Computed values

[DFT-r2SCAN] CrF6Rb in R-3, rhombohedral, biaxially strained by -3.6% in the (0001) plane (remark: doubtful): frequency of the lowest Γ-point optical mode (negative values denote imaginary frequencies) = -465.8 1/cm